{"formula": "beta-GaS", "case": "sheet, layer number N = 1", "xc": "PBE+D3(BJ)", "electron affinity [eV]": 3.7}
{"formula": "AuInSe2", "sg": "R3m", "case": "sheet, layer number N = 1", "xc": "PBE+D3(BJ)", "remark": "doubtful: the k-points may have missed a band edge, or a crossing of bands", "electron affinity [eV]": 4.4}
{"formula": "alpha-SnO", "case": "sheet, 3-layer stack", "observed": "SnO (P4/nmm): electron affinity 3.8 eV (printed film about 4 nm thick, UPS)", "xc": "rev-vdW-DF2", "electron affinity [eV]": 3.8}
{"formula": "B1 InN", "case": "(001) surface plane, d_slab = 13.9 Å", "observed": "InN (P63mc): electron affinity 5.7 eV", "xc": "r²SCAN", "electron affinity [eV]": 4.3}